crystal; space group; system; functional; result
tetragonal Ga3InP2Sb2; P-4m2; -; mBEEF; energy of formation -0.25 eV per atom
tetragonal NiCs2F5; P4/mmm; under uniaxial strain of -3.6% in the [001] direction; AM05+U; largest spin moment on one atom 2.293 μB
Ge5Si2C; P3m1; -; PBEsol; volume 19.2 Å³ per atom
NaAg4Br5; I4/mmm; +1.6% biaxial strain in the (001) plane; MACE-MPA-0 (machine-learned potential); "energy relative to the unstrained cell 1.634 meV/atom; mean in-plane stress, positive in tension 0.599 GPa"